crystal & symmetry & system & functional & remark & result \\
\hline
CoAl & Pm-3m & Co randomly substituted for Al, 6.1 per 100 lattice sites, or 12% of the Al sites, begun with parallel moments & DFT (PBEsol) & - & approximate Co share of the projected DOS at the Fermi level 100 %; approximate Al share of the projected DOS at the Fermi level 0.0 % \\
amorphous phase of Cu80Si20 & - & melt-quenched & r2SCAN on PBEsol geometries & a learned potential made the glass & approximate Cu share of the PDOS at EF 87 %; approximate Si share of the PDOS at EF 13 % \\
Cr3Si & Pm-3n & Si randomly substituted for Cr, 6.2 per 100 lattice sites, or 8% of the Cr sites & r2SCAN on PBEsol geometries & - & approximate Cr share of the projected DOS at the Fermi level 99 %; approximate Si share of the projected DOS at the Fermi level 1 % \\
Ti & P6_3/mmc & B atoms dispersed at random in the lattice interstices, 6.2 per 100 lattice sites & r2SCAN on PBEsol geometries & - & approximate Ti share of the projected DOS at the Fermi level 99 %; approximate B share of the projected DOS at the Fermi level 1 % \\
ZrN & Fm-3m & H randomly substituted for N, 5.8 per 100 lattice sites, or 12% of the N sites & r2SCAN on PBEsol geometries & - & approximate Zr share of the projected DOS at the Fermi level 85 %; approximate N share of the projected DOS at the Fermi level 15 %; approximate H share of the projected DOS at the Fermi level 0.0 % \\
CoSi2 & Fm-3m & randomly placed interstitial H atoms, 5.8 per 100 lattice sites & r2SCAN on PBEsol geometries & - & approximate Co share of the projected DOS at the Fermi level 78 %; approximate Si share of the projected DOS at the Fermi level 22 %; approximate H share of the projected DOS at the Fermi level 0.0 % \\
Al2Y & Fd-3m & Al randomly substituted for Y, 5.9 per 100 lattice sites, or 18% of the Y sites & r2SCAN on PBEsol geometries & - & approximate Y share of the projected DOS at the Fermi level 75 %; approximate Al share of the projected DOS at the Fermi level 25 % \\
TiSi2 & Fddd & antisite disorder, long-range order parameter 0.89, where 1 is ordered and 0 random & r2SCAN on PBEsol geometries & - & approximate Ti share of the projected DOS at the Fermi level 81 %; approximate Si share of the projected DOS at the Fermi level 19 % \\
Ta & Im-3m & randomly placed interstitial C atoms, 6.0 per 100 lattice sites & r2SCAN on PBEsol geometries & - & approximate Ta share of the projected DOS at the Fermi level 100 %; approximate C share of the projected DOS at the Fermi level 0.0 % \\
RhAl & Pm-3m & C atoms dispersed at random in the lattice interstices, 11.8 per 100 lattice sites & r2SCAN on PBEsol geometries & a cell changed shape, which a film might not allow; not fully relaxed & approximate Rh share of the projected DOS at the Fermi level 88 %; approximate Al share of the projected DOS at the Fermi level 5 %; approximate C share of the projected DOS at the Fermi level 7 % \\
Pd2Si & P-62m & randomly placed Pd atoms on Si sites, 5.8 per 100 lattice sites, or 17% of the Si sites & r2SCAN on PBEsol geometries & many defects may have changed form on relaxing & approximate Si share of the projected DOS at the Fermi level 9 %; approximate Pd share of the projected DOS at the Fermi level 91 % \\
Cu & Fm-3m & P randomly substituted for Cu, 2.9 per 100 lattice sites & r2SCAN on PBEsol geometries & - & approximate Cu share of the projected DOS at the Fermi level 98 %; approximate P share of the projected DOS at the Fermi level 2 % \\
RhSi & Pnma & Si randomly substituted for Rh, 6.0 per 100 lattice sites, or 12% of the Rh sites & r2SCAN on PBEsol geometries & a cell changed shape, which a film might not allow & approximate Si share of the projected DOS at the Fermi level 20 %; approximate Rh share of the projected DOS at the Fermi level 80 % \\
Al3Nb & I4/mmm & antisite mixing between the sublattices, D022 structure, long-range order parameter 0.89, where 1 is ordered and 0 random & r2SCAN on PBEsol geometries & - & approximate Al share of the projected DOS at the Fermi level 17 %; approximate Nb share of the projected DOS at the Fermi level 83 % \\
Al3Zr & I4/mmm & Al randomly substituted for Zr, D023 structure, 2.9 per 100 lattice sites, or 12% of the Zr sites & r2SCAN on PBEsol geometries & - & approximate Zr share of the projected DOS at the Fermi level 68 %; approximate Al share of the projected DOS at the Fermi level 32 % \\
Mo2N & I4_1/amd & O randomly substituted for N, 12.0 per 100 lattice sites, or 36% of the N sites & r2SCAN on PBEsol geometries & the perfect host distorts too; even the perfect host changes shape in PBEsol, so it may not keep this structure; a cell changed shape, which a film might not allow & approximate Mo share of the projected DOS at the Fermi level 95 %; approximate N share of the projected DOS at the Fermi level 3 %; approximate O share of the projected DOS at the Fermi level 2 % \\